Computed values

Q: What does r2SCAN give for B substituting for Si at the coincidence interface of Si-terminated CoSi2(111) with Ru(0001) (most stable site, one solute atom per 0.86 nm², matched at 7:13 surface cells, rotated by 5.2°, Ru strained by 2% and 2%) (remark: an idealized interface, with no sites tried inside the Ru)?
A: The smallest B-Co spacing around the B solute is 2.07 Å, the smallest B-Si spacing around the B solute is 2.19 Å, the net Bader charge of the B solute is -0.49 e and the Voronoi volume V_V of solute B is 10.3 Å^3.

Q: What does r2SCAN give for interstitial B at the Σ9 (221)[1-10] symmetric tilt grain boundary in fluorite CoSi2 (most stable solute configuration, Γ = 1/1.27 atoms/nm²)?
A: The smallest B-Co spacing around the B solute is 1.86 Å, the smallest B-Si spacing around the B solute is 2.22 Å, the net Bader charge of the B solute is -0.53 e and the Voronoi volume V_V of solute B is 10.7 Å^3.